Computed values

crystal	case	theory	remark	result
O3 adsorbed on hydroxylated β-Ga2O3(010), with 5.8 terminal OH and 5.8 bridging OH per nm²	coverage 0.73 per nm², intact	RPBE-D3//r2SCAN+rVV10	not checked against measurements	E_slab+ads − E_slab − E_ads,free -0.21 eV
H2Se on the 0.25 ML hcp-O (2×2) precovered Ru(0001) surface	associative (non-dissociative) adsorption at 0.99 nm⁻²	RPBE	not checked against measurements; at best metastable, as a reacted form is lower in r2SCAN+rVV10	E_slab+ads − E_slab − E_ads,free -0.65 eV
CH3NC(CH3)NCO adsorbed on the Cu(111) surface	-	optB88-vdW//rev-vdW-DF2	the same calculation in rev-vdW-DF2 missed its lab check	chemisorption or physisorption energy (negative if bound) -1.26 eV; formation energy w.r.t. CH4(g) + NH3(g) + H2O(g) + H2(g) 5.15 eV
CH2CO adsorbed on Mo(110)	-	rev-vdW-DF2	this method missed its lab check	chemisorption or physisorption energy (negative if bound) -2.82 eV; formation energy (gas-phase references: CH4, H2O, H2) 1.04 eV
4-hydroxypent-3-en-2-one (acetylacetone enol) adsorbed on the bare AlN (10-10) facet	associative (non-dissociative) adsorption at 1.08 nm⁻²	ωB97M-V//r2SCAN+rVV10	not checked against measurements; at best metastable, as a reacted form is lower in r2SCAN+rVV10	E_slab+ads − E_slab − E_ads,free -3.58 eV
CO on C-precovered Ir(111) (3.9 C/nm²)	supercell area of 1.03 nm²	optB88-vdW//rev-vdW-DF2	the same calculation in rev-vdW-DF2 missed its lab check on clean surfaces; the search may have missed a lower arrangement of the layer	chemisorption or physisorption energy (negative if bound) -1.99 eV; change in adsorption energy relative to the clean surface (positive = weaker binding) 0.14 eV
B(OMe)3 adsorbed on α-cristobalite SiO2(101) with 4.9 single silanols per nm²	associative (non-dissociative) adsorption at 0.61 nm⁻²	r2SCAN+rVV10	this method missed its lab check	E_slab+ads − E_slab − E_ads,free -0.95 eV
atomic O adsorbed on bare α-Al2O3(0001)	coverage 0.73 per nm²	r2SCAN+rVV10	not checked against measurements	E_slab+ads − E_slab − E_ads,free -2.04 eV; adsorption energy E_ads, with ½ E(O2) as the adsorbate reference 0.80 eV
O2 on chlorine-terminated monoclinic HfO2(-111) with terminal and bridging Cl densities of 2.3 and 6.9 per nm²	associative (non-dissociative) adsorption at 0.76 nm⁻²	rev-vdW-DF2//r2SCAN+rVV10	not checked against measurements	E_slab+ads − E_slab − E_ads,free -0.10 eV
TiCl4 adsorbed on bare rutile SnO2(110)	coverage 0.78 per nm², intact	RPA@PBEsol//r2SCAN+rVV10	not checked against measurements; partly dissociated, with a bond stretched by over 18%; depends on the slab's thickness; at best metastable, as a reacted form is lower in r2SCAN+rVV10	E_slab+ads − E_slab − E_ads,free -1.82 eV
Hacac adsorbed on Si-terminated CoSi2(111)	Hacac: acetylacetone (enol)	optB88-vdW//rev-vdW-DF2	the same calculation in rev-vdW-DF2 missed its lab check	chemisorption or physisorption energy (negative if bound) -0.87 eV; formation energy (gas-phase references: CH4, H2O, H2) 4.36 eV
HfCl4 adsorbed on Cl-terminated Si(111), with one Cl on each top Si atom	associative (non-dissociative) adsorption at 0.87 nm⁻²	CCSD(T)-corrected RPA+rSE//r2SCAN+rVV10	not checked against measurements	E_slab+ads − E_slab − E_ads,free -0.34 eV
BH2OC(CH3)(CHC(CH3)(O))* on Co(0001)	-	optB88-vdW//rev-vdW-DF2	the same calculation in rev-vdW-DF2 missed its lab check	chemisorption or physisorption energy (negative if bound) -1.47 eV; formation energy w.r.t. BH3(g) + H2O(g) + CH4(g) + H2(g) 2.01 eV
NMe3 adsorbed on bare W(110)	coverage 0.88 per nm², intact	r2SCAN+rVV10	this method missed its lab check	E_slab+ads − E_slab − E_ads,free -1.42 eV
SiCl4 adsorbed on Rh(111)	-	r2SCAN+rVV10//rev-vdW-DF2	the same calculation in rev-vdW-DF2 missed its lab check; the slab's lower magnetic state isn't used	chemisorption or physisorption energy (negative if bound) -0.79 eV; formation energy (gas-phase references: HCl, SiH4, H2) -4.11 eV
SiMe3(OH) adsorbed on β-Si3N4(0001) with 6.0 NH2 and 6.0 NH per nm²	associative (non-dissociative) adsorption at 0.67 nm⁻²	HSE06-D3//r2SCAN+rVV10	not checked against measurements	E_slab+ads − E_slab − E_ads,free -0.70 eV
cyclo[CH(SiCl3)CHCHCHCH] adsorbed on Si-terminated C49-TiSi2(021) (axes a < c < b)	-	RPBE//rev-vdW-DF2	the same calculation in rev-vdW-DF2 missed its lab check	chemisorption or physisorption energy (negative if bound) 0.23 eV; formation energy w.r.t. HCl(g) + SiH4(g) + CH4(g) + H2(g) 4.75 eV
EtSH adsorbed on bare β-Mo2N(001)	coverage 0.69 per nm², intact	rev-vdW-DF2	the same calculation in r2SCAN+rVV10 missed its lab check; the surface is metastable, as it has a lower form; at best metastable, as a reacted form is lower in r2SCAN+rVV10	E_slab+ads − E_slab − E_ads,free -1.23 eV
pyridine adsorbed on Ge(100)-(2×1), with one OH and one H on each dimer, and every OH on the same side of the row	associative (non-dissociative) adsorption at 0.78 nm⁻²	r2SCAN+rVV10	not checked against measurements	E_slab+ads − E_slab − E_ads,free -0.69 eV
HBr on tetragonal WSi2(112) with Si termination	-	rev-vdW-DF2	this method missed its lab check	chemisorption or physisorption energy (negative if bound) -0.30 eV
SiH3N(CH3)2 adsorbed on Si-terminated IrSi(011) (axes b < a < c) precovered with 3.8 PF3 per nm²	supercell area of 1.57 nm²	r2SCAN+rVV10//rev-vdW-DF2	the same calculation in rev-vdW-DF2 missed its lab check on clean surfaces	chemisorption or physisorption energy (negative if bound) -0.92 eV
C6H6 adsorbed on Si-terminated Mo3Si(110)	-	r2SCAN+rVV10//rev-vdW-DF2	the same calculation in rev-vdW-DF2 missed its lab check	chemisorption or physisorption energy (negative if bound) -0.58 eV; formation energy w.r.t. CH4(g) + H2(g) 6.69 eV
Si3H8 adsorbed on Si/Ti-terminated Ti5Si3(0001)	-	optB88-vdW//rev-vdW-DF2	the same calculation in rev-vdW-DF2 missed its lab check; the program warned about an electronic state	chemisorption or physisorption energy (negative if bound) -2.53 eV; formation energy w.r.t. SiH4(g) + H2(g) -2.33 eV
W(CO)6 on the Si0.5Ge0.5(100) surface bearing OH on Si and H on Ge of every dimer in the alternate-side configuration	associative (non-dissociative) adsorption at 0.82 nm⁻²	r2SCAN+rVV10	not checked against measurements; one random arrangement of the alloy	E_slab+ads − E_slab − E_ads,free -0.63 eV